tetragonal IrO<sub>2</sub> (space group P4<sub>2</sub>/mnm), rutile-type structure, in tension along [001], other stresses relaxed / r2SCAN (remark: run without spin, though a magnetic state lies lower at the highest stress; past the first instability in r2SCAN) / volume change (at 15% tensile strain): 8.0 % / volume change (at 17.5% tensile strain): 9.4 % / volume change (at 20% tensile strain): 10.8 %
monoclinic InGaZnO<sub>4</sub> (space group P2/m), vacancy–Sn defect pair (V<sub>In</sub>–Sn<sub>Ga</sub>), with its cations ordered, on the In site with 6 O neighbours at a mean 2.19 Å, net spin 2 μB at charge 0 and 1 μB at charge -1 / DD-r2SCAN (remark: one charge is never the lowest (negative U); the same atoms are lower as another defect; such values missed their lab check) / emission width at 0 K (electron capture at charge 0): 0.52 eV
hexagonal Mg (space group P6<sub>3</sub>/mmc), cleavage on the (01-12) plane, cut between atomic planes 0.63 Å apart / r2SCAN (remark: not checked against measurements) / relaxed work of separation (both faces together, in the 1×1 cell): 1.585 J/m² / rigid work of separation (both faces together, unrelaxed): 1.604 J/m² / peak traction (in rigid separation): 8.51 GPa / opening at the peak traction: 0.8 Å / rigid work of separation per broken bond: 0.24 eV
tetragonal InAlP<sub>2</sub> (space group P-4m2), substitutional S on the P site / r2SCAN / Bader charge of the S atom (defect charge +1): -1.35 e / Bader charge of the S atom (defect charge -1): -1.52 e
monoclinic ZrO2 (space group P21/c), Al on Zr's site next to N on O's site, charge +3, spin 1/2, on the O site with 3 Zr at a mean 2.09 Å, about C1 symmetry, nucleus: Zr with 7 O at 2.03 to 2.40 Å, 3.38 Å from the atom with the most spin / PBEsol on HSE06 geometries (remark: the isotropic part lacks core polarization) / axial ⁹¹Zr hyperfine coupling b (A∥ = a + 2b): -1.27 MHz
hydroxylated α-cristobalite SiO<sub>2</sub>(101) (single silanols, 4.9 OH/nm²), band of the rock of CH3 bonded to C (mixed with the wag of CH2 bonded to C and Zn; C-C stretch of CH3 bonded to C; the lower in wavenumber of 2 such; one mode per cell) at the reacting site after the step O-SiMe3* + ZnEt2 → O-ZnEt* + SiMe3Et (earlier: SiMe3(NMe2) binds at O-H and loses NMe2 as HNMe2), 1.6 nm² cell / PBEsol (remark: not checked against measurements; the product may have lower forms) / infrared intensity (per cell, field normal to the surface): 4.9 km/mol
a 6-atom Mg cluster on bare RuO2(110), lowest form found, unreacted with the surface / PBEsol (remark: the same calculation in r2SCAN+rVV10 missed its lab check; a larger cell may hold a lower, longer shape; rests on an intact structure that is metastable against reacting with the surface; the program warned about an electronic state; the slab's magnetism may be an artefact) / energy to detach one atom as an isolated adatom: -0.32 eV
H-terminated Ge(111) (one H per surface Ge atom), etch step (*Ge)SiCl3 + H2O(g) → *GeH + SiCl3(OH)(g) (H2O breaking the last Si-Ge back bond), 1.25 nm² cell / HSE06-D3(BJ)//r2SCAN+rVV10 (remark: not checked against measurements) / adsorption energy before reaction (negative if bound): -0.19 eV / reaction energy (from the separated reactants to the separated products): -0.13 eV / reaction energy (from the separated reactants to the adsorbed products, before desorption): -0.54 eV / desorption energy of the gaseous product: 0.41 eV
unsupported 6-cation-layer Hf<sub>0.5</sub>Zr<sub>0.5</sub>O<sub>2</sub> (001) slab cleaved from the antipolar Pbca phase, indexed on a 10.0 × 5.2 × 5.1 Å cell, Hf and Zr in alternate planes, bare, doped with 2 Gd for Hf and 1 O vacancy per 53 Å² cell, dopants in the middle layers / r2SCAN+rVV10 (remark: not checked against measurements; the doped film is only metastable; the k-mesh can miss a band edge; 4f levels left out) / ionisation energy (face with the higher vacuum level): 7.05 eV / ionisation energy (face with the lower vacuum level): 6.55 eV / electron affinity (face with the higher vacuum level): 3.15 eV / electron affinity (face with the lower vacuum level): 2.65 eV / calculated band gap (counting any surface states): 3.9 eV
bare zinc-blende ZnS(110), recoil ejection of Zn from the surface, kick along the outward normal to the Zn atom, which has 3 Zn-S bonds to the surface and lies 0.56 Å below the highest atom, 1.22 nm² cell at 0 K / r2SCAN molecular dynamics (remark: not checked against measurements) / threshold recoil energy: 7.22 eV / ratio of the threshold recoil energy to the frozen-atom removal energy: 1.34
HfO<sub>2</sub>(-111) (monoclinic, clean surface), band of the antisymmetric Hf-O stretch of O bonded to two Hf (one mode per cell) at the reacting site after the step HfCl3* → HfCl2* + Cl* (earlier: HfCl4 dissociates at its bond to Cl), 1.3 nm² cell / r2SCAN+rVV10 (remark: such values missed their lab check in r2SCAN+rVV10; the product may have lower forms) / harmonic wavenumber: 768 cm-1
O_i in the interfacial region of SiO<sub>2</sub> on Si(110), 1.2 Å into the Si from interface 2, bonded to 2 Si at charge 0, bonded to 2 Si at charge -2 / HISS (remark: one site in one model; one charge is only metastable; its rebonding leaves an atom further out short of a bond; the same calculation in HSE06 missed its lab check) / transition level above valence band of Si (0/-2): 2.84 eV
Si(100)-(2×1), with one H on each dimer atom, band of the rock of CH3 bonded to C (mixed with the C-C stretch of CH3 bonded to C; rock of CH2 bonded to C and N; the higher in wavenumber of 2 such; 7 modes per cell) at the reacting site after the step Si-H* + Hf(NEt2)4 → Si-Hf(NEt2)3* + HNEt2, 1.2 nm² cell / rev-vdW-DF2 (remark: the product may have lower forms) / harmonic wavenumber (intensity-weighted mean): 1067 cm-1
rhombohedral Pb<sub>2</sub>ZrTiO<sub>6</sub> (space group R3m), substitutional Pd on the Ti site / HSE06 (remark: less sure for a partly filled d or f shell; a charge may not be stable; the host's gap is unsure) / transition level above valence band (0/-1): 1.76 eV / transition level below conduction band (0/-1): 2.15 eV / transition level above valence band (-1/-2): 1.88 eV / transition level below conduction band (-1/-2): 2.04 eV
amorphous phase of In-Ga-Zn-O with 1:3:6 cation stoichiometry, O vacancy with one H 2.4 Å away (charge 0; as H on metal; the missing O was bonded to 1 Ga and 2 Zn; the metals nearest to the vacant site are Zn at 1.6 Å, Ga at 1.8 Å, Ga at 2.7 Å, Zn at 2.9 Å and Zn at 3.4 Å) / r2SCAN (remark: not checked against measurements; a learned potential made the glass; this form is never the stable one in HSE06) / standard deviation of the whole ESR pattern from In, Ga and H hyperfine splittings: 43.1 mT / standard deviation of the whole ESR pattern from In, Ga and H hyperfine splittings (without the nucleus that adds most): 10.4 mT / participation ratio of the spin (as a share of a cell of about 150 atoms): 0.058
amorphous Ga-Zn oxide (Ga:Zn = 1:2), O atom (neighbours Ga at 1.89 Å (which has 3 O), Zn at 1.91 Å (4 O), Zn at 2.01 Å (4 O); 3.41 Å from the defect) at an O vacancy holding one H (charge -1; as H on metal; the missing O was bonded to 1 Ga and 3 Zn; nearest metals Ga at 1.7 Å, Zn at 1.9 Å, Zn at 2.1 Å, Zn at 2.3 Å and Ga at 3.5 Å) / r2SCAN (remark: such values missed their lab check; a learned potential made the glass; metals trap two of the electrons, and in HSE06 such forms are almost never as stable as charge +1) / quadrupole coupling C_Q of ¹⁷O: 4.36 MHz / field-gradient asymmetry η: 0.75